PET-OMat-S (machine-learned potential) predicts that a neutral vacant antimony site (site 3 of 4) in ordered Ga0.75Al0.25Sb in R3m (32-atom supercell, referenced to the pure elements) has a defect formation enthalpy ΔH_f of 2.58 eV.
DFT (PBEsol) predicts that ordered Cd0.5Hg0.5Se0.25Te0.75 in P3m1 has a cell parameter a of 4.536 Å, a lattice constant c of 14.87 Å, a density of 6.818 g/cm³, a mean nearest-neighbour distance of 2.755 Å and a minimum distance between any two atoms of 2.658 Å.
DFT (PBE) predicts that a neutral K vacancy in perovskite KNiF3 in Pm-3m (40-atom cell) (remark: doubtful) has a net spin magnetic moment per cell of 0.003 μB and a largest single-site spin moment (m_max) of 1.625 μB.
WC gives a neutral tungsten antisite on the molybdenum site (next to 5 Ge and 5 Si) in ordered W0.25Mo0.75GeSi in P4mm (24-atom supercell) an electronic density of states near the Fermi level (within about 0.4 eV) of 0.187 states/eV per atom.